DFT results

According to PBEsol, Mg2Pb3GeSn2Se8 (C2/m) has an energy of mixing from MgPb2SnSe4 and MgGe2SnSe4 in the Cmmm structure of 1.774 meV/atom.